According to r²SCAN shifted to the HSE06 gap, ZrAs8O18 [C2/c, No. 15] has an onset of direct absorption at 1 per μm of 5.19 eV, a calculated onset above band gap of 0.27 eV, an onset of direct absorption at 10 per μm of 5.64 eV, a direct absorption at 589 nm of 0.00 per μm and an efficiency of an ideal solar cell 0.5 μm thick by direct absorption of 0.0 %.
According to r²SCAN shifted to the HSE06 gap+SOC, Tl3AcAs2O6 [P-3m1, No. 164] has an onset of direct absorption at 1 per μm of 3.44 eV, a calculated onset above band gap of 0.11 eV, an onset of direct absorption at 10 per μm of 3.69 eV, a direct absorption at 589 nm of 0.00 per μm and an efficiency of an ideal solar cell 0.5 μm thick by direct absorption of 1.4 %.
At the r²SCAN+rVV10 shifted to the HSE06 gap level, MgAl2Te2Se2 [P1] shows an onset of direct absorption at 1 per μm of 3.43 eV, a calculated onset above band gap of 0.36 eV, an onset of direct absorption at 10 per μm of 3.75 eV, a direct absorption at 589 nm of 0.00 per μm and an efficiency of an ideal solar cell 0.5 μm thick by direct absorption of 1.6 %.
According to r²SCAN shifted to the HSE06 gap, AgPN2 [I-42d, No. 122] has an onset of direct absorption at 1 per μm of 4.39 eV, a calculated onset above band gap of 1.03 eV, an onset of direct absorption at 10 per μm of 5.01 eV, a direct absorption at 589 nm of 0.00 per μm and an efficiency of an ideal solar cell 0.5 μm thick by direct absorption of 0.0 %.
At the r²SCAN+rVV10 shifted to the HSE06 gap level, yttrium thiophosphate [P21/c, No. 14] shows an onset of direct absorption at 1 per μm of 3.53 eV, a calculated onset above band gap of 0.37 eV, an onset of direct absorption at 10 per μm of 4.16 eV, a direct absorption at 589 nm of 0.00 per μm and an efficiency of an ideal solar cell 0.5 μm thick by direct absorption of 1.5 %.
At the r²SCAN+rVV10 shifted to the HSE06 gap level, ZnMoTeO6 [P21212] shows an onset of direct absorption at 1 per μm of 4.26 eV, a calculated onset above band gap of 0.12 eV, an onset of direct absorption at 10 per μm of 4.38 eV, a direct absorption at 589 nm of 0.00 per μm and an efficiency of an ideal solar cell 0.5 μm thick by direct absorption of 0.0 %.
At the r²SCAN shifted to the HSE06 gap level, HgCdGe2O6 [C2/c, No. 15] shows an onset of direct absorption at 1 per μm of 3.80 eV, a calculated onset above band gap of 0.69 eV, an onset of direct absorption at 10 per μm of 4.60 eV, a direct absorption at 589 nm of 0.00 per μm and an efficiency of an ideal solar cell 0.5 μm thick by direct absorption of 0.8 %.
At the r²SCAN+U+rVV10 shifted to the HSE06 gap level, Al2TiI6Br2 [C2/m, No. 12] shows an onset of direct absorption at 1 per μm of 3.90 eV, a calculated onset above band gap of 0.90 eV, an onset of direct absorption at 10 per μm of 4.64 eV, a direct absorption at 589 nm of 0.00 per μm and an efficiency of an ideal solar cell 0.5 μm thick by direct absorption of 0.4 %.
At the r²SCAN shifted to the HSE06 gap+SOC level, α-BiBO shows an onset of direct absorption at 1 per μm of 5.14 eV, a calculated onset above band gap of 0.28 eV, an onset of direct absorption at 10 per μm of 5.26 eV, a direct absorption at 589 nm of 0.00 per μm and an efficiency of an ideal solar cell 0.5 μm thick by direct absorption of 0.0 %.
At the r²SCAN shifted to the HSE06 gap level, BaAl2TiO6 [C2/c, No. 15] shows an onset of direct absorption at 1 per μm of 5.86 eV, a calculated onset above band gap of 0.03 eV, an onset of direct absorption at 10 per μm of 6.17 eV, a direct absorption at 589 nm of 0.00 per μm and an efficiency of an ideal solar cell 0.5 μm thick by direct absorption of 0.0 %.
At the r²SCAN shifted to the HSE06 gap level, KAuO [I4/mmm, No. 139] shows an onset of direct absorption at 1 per μm of 3.44 eV, a calculated onset above band gap of 0.68 eV, an onset of direct absorption at 10 per μm of 3.92 eV, a direct absorption at 589 nm of 0.00 per μm and an efficiency of an ideal solar cell 0.5 μm thick by direct absorption of 1.2 %.
According to r²SCAN shifted to the HSE06 gap, Ca2ScInO5 [Cmc21, No. 36] has an onset of direct absorption at 1 per μm of 4.67 eV, a calculated onset above band gap of 0.36 eV, an onset of direct absorption at 10 per μm of 5.44 eV, a direct absorption at 589 nm of 0.00 per μm and an efficiency of an ideal solar cell 0.5 μm thick by direct absorption of 0.0 %.
According to r²SCAN+U shifted to the HSE06 gap, Ca2CrF6 [P42/mnm] has an onset of direct absorption at 1 per μm of 6.48 eV, a calculated onset above band gap of 2.90 eV, an onset of direct absorption at 10 per μm of 8.92 eV, a direct absorption at 589 nm of 0.00 per μm and an efficiency of an ideal solar cell 0.5 μm thick by direct absorption of 0.2 %.
At the r²SCAN+rVV10 shifted to the HSE06 gap level, C16H13FO2S [P-1, No. 2] shows an onset of direct absorption at 1 per μm of 3.62 eV, a calculated onset above band gap of 0.11 eV, an onset of direct absorption at 10 per μm of 3.75 eV, a direct absorption at 589 nm of 0.00 per μm and an efficiency of an ideal solar cell 0.5 μm thick by direct absorption of 0.9 %.
At the r²SCAN shifted to the HSE06 gap level, barium orthotellurate [R-3, No. 148] shows an onset of direct absorption at 1 per μm of 5.77 eV, a calculated onset above band gap of 0.57 eV, an onset of direct absorption at 10 per μm of 6.34 eV, a direct absorption at 589 nm of 0.00 per μm and an efficiency of an ideal solar cell 0.5 μm thick by direct absorption of 0.0 %.
At the r²SCAN+rVV10 shifted to the HSE06 gap level, CsTlAgCl3 [P21/m] shows an onset of direct absorption at 1 per μm of 4.24 eV, a calculated onset above band gap of 0.15 eV, an onset of direct absorption at 10 per μm of 5.04 eV, a direct absorption at 589 nm of 0.00 per μm and an efficiency of an ideal solar cell 0.5 μm thick by direct absorption of 0.0 %.
At the r²SCAN+U shifted to the HSE06 gap level, lithium vanadyl silicate [P4/nmm, No. 129] shows an onset of direct absorption at 1 per μm of 4.12 eV, a calculated onset above band gap of 0.14 eV, an onset of direct absorption at 10 per μm of 6.70 eV, a direct absorption at 589 nm of 0.00 per μm and an efficiency of an ideal solar cell 0.5 μm thick by direct absorption of 0.0 %.
At the r²SCAN shifted to the HSE06 gap level, K2AgSnF8 [P-1, No. 2] shows an onset of direct absorption at 1 per μm of 3.05 eV, a calculated onset above band gap of 0.03 eV, an onset of direct absorption at 10 per μm of 5.09 eV, a direct absorption at 589 nm of 0.00 per μm and an efficiency of an ideal solar cell 0.5 μm thick by direct absorption of 0.8 %.
At the r²SCAN shifted to the HSE06 gap level, ZnSnTeO6 [P321, No. 150] shows an onset of direct absorption at 1 per μm of 3.81 eV, a calculated onset above band gap of 0.39 eV, an onset of direct absorption at 10 per μm of 4.96 eV, a direct absorption at 589 nm of 0.00 per μm and an efficiency of an ideal solar cell 0.5 μm thick by direct absorption of 0.3 %.
At the r²SCAN+U shifted to the HSE06 gap level, FeP3O9 [P-1] shows an onset of direct absorption at 1 per μm of 3.63 eV, a calculated onset above band gap of 0.16 eV, an onset of direct absorption at 10 per μm of 3.83 eV, a direct absorption at 589 nm of 0.00 per μm and an efficiency of an ideal solar cell 0.5 μm thick by direct absorption of 0.8 %.
At the r²SCAN+rVV10 shifted to the HSE06 gap level, Sr2SiSe4 [P21/m, No. 11] shows an onset of direct absorption at 1 per μm of 3.48 eV, a calculated onset above band gap of 0.37 eV, an onset of direct absorption at 10 per μm of 4.03 eV, a direct absorption at 589 nm of 0.00 per μm and an efficiency of an ideal solar cell 0.5 μm thick by direct absorption of 1.9 %.
According to r²SCAN+U shifted to the HSE06 gap, Cs4CaNi3F12 [R-3m, No. 166] has an onset of direct absorption at 1 per μm of 6.58 eV, a calculated onset above band gap of 0.24 eV, an onset of direct absorption at 10 per μm of 7.94 eV, a direct absorption at 589 nm of 0.00 per μm and an efficiency of an ideal solar cell 0.5 μm thick by direct absorption of 0.0 %.
According to r²SCAN+U shifted to the HSE06 gap, Ni3OF5 [P1, No. 1] has an onset of direct absorption at 1 per μm of 3.45 eV, a calculated onset above band gap of 0.54 eV, an onset of direct absorption at 10 per μm of 3.59 eV, a direct absorption at 589 nm of 0.00 per μm and an efficiency of an ideal solar cell 0.5 μm thick by direct absorption of 3.0 %.
According to r²SCAN+rVV10 shifted to the HSE06 gap, Rb2H2Te [C2/c, No. 15] has an onset of direct absorption at 1 per μm of 4.15 eV, a calculated onset above band gap of 0.17 eV, an onset of direct absorption at 10 per μm of 4.22 eV, a direct absorption at 589 nm of 0.00 per μm and an efficiency of an ideal solar cell 0.5 μm thick by direct absorption of 0.0 %.
According to r²SCAN shifted to the HSE06 gap, K3(HF)2(HSO4)(SO4) [C2, No. 5] has an onset of direct absorption at 1 per μm of 8.88 eV, a calculated onset above band gap of 1.33 eV, an onset of direct absorption at 10 per μm of 9.67 eV, a direct absorption at 589 nm of 0.00 per μm and an efficiency of an ideal solar cell 0.5 μm thick by direct absorption of 0.0 %.
At the r²SCAN+U shifted to the HSE06 gap level, Ca3ZnCoO6 [C2/c, No. 15] shows an onset of direct absorption at 1 per μm of 2.94 eV, a calculated onset above band gap of 0.14 eV, an onset of direct absorption at 10 per μm of 3.24 eV, a direct absorption at 589 nm of 0.00 per μm and an efficiency of an ideal solar cell 0.5 μm thick by direct absorption of 5.1 %.
At the r²SCAN+rVV10 shifted to the HSE06 gap level, C13H11BrO2S [P-1] shows an onset of direct absorption at 1 per μm of 4.08 eV, a calculated onset above band gap of 0.03 eV, an onset of direct absorption at 10 per μm of 4.43 eV, a direct absorption at 589 nm of 0.00 per μm and an efficiency of an ideal solar cell 0.5 μm thick by direct absorption of 0.0 %.
At the r²SCAN+rVV10 shifted to the HSE06 gap level, C6H8Cl4N4Pd [P21/c, No. 14] shows an onset of direct absorption at 1 per μm of 3.31 eV, a calculated onset above band gap of 0.22 eV, an onset of direct absorption at 10 per μm of 4.61 eV, a direct absorption at 589 nm of 0.00 per μm and an efficiency of an ideal solar cell 0.5 μm thick by direct absorption of 2.0 %.
At the r²SCAN shifted to the HSE06 gap level, Na4BaO3 [Cc, No. 9] shows an onset of direct absorption at 1 per μm of 3.30 eV, a calculated onset above band gap of 0.30 eV, an onset of direct absorption at 10 per μm of 4.02 eV, a direct absorption at 589 nm of 0.00 per μm and an efficiency of an ideal solar cell 0.5 μm thick by direct absorption of 2.5 %.
At the r²SCAN shifted to the HSE06 gap level, zinc metagermanate [C2/c, No. 15] shows an onset of direct absorption at 1 per μm of 4.40 eV, a calculated onset above band gap of 0.53 eV, an onset of direct absorption at 10 per μm of 5.37 eV, a direct absorption at 589 nm of 0.00 per μm and an efficiency of an ideal solar cell 0.5 μm thick by direct absorption of 0.0 %.
At the r²SCAN shifted to the HSE06 gap level, Mg2SiS4 [I-42m, No. 121] shows an onset of direct absorption at 1 per μm of 5.08 eV, a calculated onset above band gap of 0.31 eV, an onset of direct absorption at 10 per μm of 5.53 eV, a direct absorption at 589 nm of 0.00 per μm and an efficiency of an ideal solar cell 0.5 μm thick by direct absorption of 0.0 %.
According to r²SCAN+rVV10 shifted to the HSE06 gap, Cs2Ge2S5 [C2/c, No. 15] has an onset of direct absorption at 1 per μm of 3.84 eV, a calculated onset above band gap of 0.16 eV, an onset of direct absorption at 10 per μm of 3.99 eV, a direct absorption at 589 nm of 0.00 per μm and an efficiency of an ideal solar cell 0.5 μm thick by direct absorption of 0.2 %.